DFT results

| Formula | Space group | System | Theory | Remark | Electronic density of states near the Fermi level (within about 0.4 eV) [states/eV per atom] |
|---|---|---|---|---|---|
| SrHfNi₂Sb₂ | R3m | neutral antimony on the hafnium site, 24-atom simulation cell | DFT (PBEsol) | - | 0.288 |
| GaAl₃N₂As₂ | R3m | silicon substitutional on nitrogen (next to 3 Al and 1 Ga), on 1 of 8 sublattice sites | DFT (PBEsol) | - | 0.143 |
| Nb₂CN | Imm2 | sulfur substitutional on nitrogen, on 1 of 8 sublattice sites | DFT (PBE) | - | 0.482 |
| Nb₂WMoS₈ | P-6m2 | - | r2SCAN meta-GGA | doubtful | 0.350 |